Simulation summary

At the r2SCAN+rVV10 level, the etch step (*Si)2(*SiH)SnH + HCl(g) → (*Si)2SnHCl + *SiH2 (HCl breaking the Sn-Si dimer bond; Sn in place of the reacting Si atom) on H-terminated Si(100)-(2×1) (one H per dimer atom) (1.18 nm² slab model) (remark: not checked against measurements) shows a binding energy of the reactant to the surface (negative if bound) of -0.15 eV and a relative energy of the product (separated reactants = 0) of -0.64 eV.
At the RPBE//r2SCAN+rVV10 level, the reaction BH3(g) → BH2* + H* (dissociative adsorption) at the two atoms of one dimer (bare Ge and bare Ge) on clean Ge(001)-(2×1) surface, εxx = εyy = −1.5% (lateral cell area of 2.48 nm²) (remark: not checked against measurements) shows a binding energy before reaction (negative if bound) of -0.85 eV.
At the rev-vdW-DF2//r2SCAN+rVV10 level, the reaction O-Hf(NEtMe)3* + O3 → O-Hf(NEtMe)2(NMeCHMe-OOOH)* (oxidant's insertion; following O-H* + Hf(NEtMe)4 → O-Hf(NEtMe)3* + HNEtMe; the grafted Hf is bonded to one O and one OH of the surface) on silanol-terminated SiO2(101) in the α-cristobalite structure, αOH = 4.9 OH/nm² (single silanols only) (lateral cell area of 1.63 nm²) (remark: not checked against measurements; an electron probably moves on adsorption; its electronic state is in doubt; the surface has already gained unpaired spins) shows a binding energy before reaction (negative if bound) of -1.45 eV.
According to HSE06-D3(BJ)//r2SCAN+rVV10 with a CCSD(T) cluster correction, the etch step (*Si)2SiF2 + HF(g) → (*Si)SiF3 + *SiH (HF breaking the Si-Si back bond; once the site has reacted with 1 HF) on Si0.5Ge0.5(100)-(2×1), with one H on each dimer atom (at the Si that starts bonded to F at 1.60, F at 1.61, Si at 2.34 and Si at 2.35 Å, whose 2.35 Å bond breaks, 1.22 nm² cell) (remark: not checked against measurements; one random arrangement of the alloy) has a binding energy of the reactant to the surface (negative if bound) of -0.24 eV and a relative energy of the product (separated reactants = 0) of -1.27 eV.
According to ωB97M-V//r2SCAN+rVV10, the etch step NF3(g) → 2 F (each on 1 W) + NF (on 1 O) (NF3 breaking its N-F bond) on adsorbate-free m-WO3(001) (A = 1.08 nm² per surface cell) (remark: not checked against measurements) has an initial-state adsorption energy E_ads (negative values indicate binding) of -0.47 eV and an energy of reaction, separated reactants to product of -2.03 eV.
At the RPBE//r2SCAN+rVV10 level, the etch step (*N)2(*NH)Si(NH2) + HF(g) → (*N)2SiF(NH2)···*NH2 (HF adding across the Si-N back bond (to *NH), with a neighbouring group of the surface as the proton's relay) on β-phase Si3N4(0001) with mixed surface termination, 6.0 NH2 plus 6.0 NH per nm² (A = 1.50 nm² per surface cell) (remark: not checked against measurements) shows an initial-state adsorption energy E_ads (negative values indicate binding) of -0.50 eV and an energy of reaction, separated reactants to product of 0.87 eV.
According to RPBE//r2SCAN+rVV10, the reaction CH3(g) + H* → CH4(g) (abstraction by a radical) at a surface C atom on H-passivated 4H-SiC(000-1) (lateral cell area of 0.98 nm²) (remark: not checked against measurements) has a binding energy before reaction (negative if bound) of 0.04 eV, an energy change on going from the separated reactants to the separated products of -0.41 eV, a reaction energy ΔE, separated reactants → adsorbed products (before desorption) of -0.37 eV and an E_des (product) of -0.04 eV.
At the RPBE//r2SCAN+rVV10 level, the ligand transfer F* + SiCl4 → Cl* + SiFCl3, which hands Cl to a top Zn atom (originally bonded to 4 F and 1 O) on (10-10) surface of fluorinated wurtzite-type ZnO, 11.9 F atoms/nm² (A = 1.34 nm² per surface cell) (remark: not checked against measurements; the surface is metastable, as it has a lower form) shows an initial-state adsorption energy E_ads (negative values indicate binding) of 0.41 eV, an energy change of reaction, separated reactants to products after desorption of -0.88 eV, a reaction energy before product desorption, relative to the separated reactants of -0.49 eV and a reaction energy of the product desorption step of -0.39 eV.
At the HSE06-D3(BJ)//r2SCAN+rVV10 level, the ligand transfer F* + GaCl3 → Cl* + GaFCl2, which hands Cl to a top Ga atom (originally bonded to 3 F and 2 O) on (010) surface of fluorinated β-Ga2O3, 11.6 F atoms/nm² (A = 1.37 nm² per surface cell) (remark: not checked against measurements; the surface is metastable, as it has a lower form) shows an initial-state adsorption energy E_ads (negative values indicate binding) of -1.88 eV and a reaction energy before product desorption, relative to the separated reactants of -1.46 eV.
According to ωB97M-V//r2SCAN+rVV10, the ligand transfer O* + Hacac → O-H* + acac*, which hands acac to a top Hf atom (originally bonded to 6 O) on adsorbate-free m-HfO2(-111) (A = 1.31 nm² per surface cell) (remark: not checked against measurements) has an initial-state adsorption energy E_ads (negative values indicate binding) of -1.86 eV, an energy of reaction, separated reactants to product of -2.80 eV and a reaction energy (from the separated reactants to the product, in the surface's lowest form found) of -3.03 eV.
At the RPBE//r2SCAN+rVV10 level, the ligand transfer F* + AlCl(CH3)2 → Cl* + AlF(CH3)2, which hands Cl to a top Al atom (originally bonded to 3 O and 3 F; already with 1 Cl in place of as many F) on fluorinated α-Al2O3 (0001) surface with an F coverage of 15.3 nm⁻² (A = 1.37 nm² per surface cell) (remark: not checked against measurements) shows an initial-state adsorption energy E_ads (negative values indicate binding) of 0.26 eV and an energy change of reaction at infinite separation of reactants and products, using the lowest-energy form of the surface found of 1.29 eV.
At the ωB97M-V//r2SCAN+rVV10 level, the ligand transfer F* + BCl3 → Cl* + BFCl2, which hands Cl to a top Ga atom (originally bonded to 5 F) on GaF3(01-12) at its fivefold site (A = 2.01 nm² per surface cell) (remark: not checked against measurements) shows an initial-state adsorption energy E_ads (negative values indicate binding) of -1.13 eV and a reaction energy before product desorption, relative to the separated reactants of -1.07 eV.